Simulation summary

Crystal & Symmetry & System & Functional & Remark & Result \\
\hline
ordered Cs₀.₅K₀.₅F(1 1 0) & P4/mmm & d_slab = 11.7 Å & SCAN & - & electron affinity χ 0.37 eV \\
ReMoSe₄ & Cm & free-standing 2D crystal, 2-layer stack & LDA & - & D(E) averaged from about 0.2 eV below to about 0.2 eV above E_F 0.423 states/eV per atom \\
CoC₂N₂S₂ & C2/m & free-standing 2D crystal, 2-layer stack & rVV10 & - & highest spin moment of any atom 0.753 μB \\
WMo3SeTe7 & P3m1 & neutral W-on-Te antisite (site 5 of 7), 36-atom cell & rVV10 & doubtful & total spin moment per cell 0.121 μB; highest spin moment of any atom 0.028 μB \\